- gas-phase reaction Hf(CH3O)3Cp + Si(NH2)4 → Hf(NHSi(NH2)3)(CH3O)2Cp + CH3OH, second reactant: a molecular model of an amino group; surface modeled: silicon nitride: ωB97M-V//ωB97X-D3(BJ) (remark: not checked against measurements; the new group bends back onto the metal, which a surface may not allow) enthalpy of reaction at 298 K 28.5 kJ/mol, molar Gibbs energy change on reaction at 100 °C and a pressure of 1 bar 44.1 kJ/mol, molar Gibbs energy change on reaction at 200 °C and a pressure of 1 bar 47.1 kJ/mol, molar Gibbs energy change on reaction at 300 °C and a pressure of 1 bar 49.8 kJ/mol, molar Gibbs energy change on reaction at 400 °C and a pressure of 1 bar 52.4 kJ/mol